With ωB97M-V/SMD//B3LYP-D4, we obtain for the aqueous cleavage of the B-O bond of B(OH)F-OSi(OH)3 (a cluster model of borosilicate glass) by water (helped by H3PO4) (3 further explicit waters, etchant at 1 mol/L, associative path) (remark: this method missed its lab check) an electronic energy of the third intermediate relative to the separated reactants (adduct) of -43.5 kJ/mol.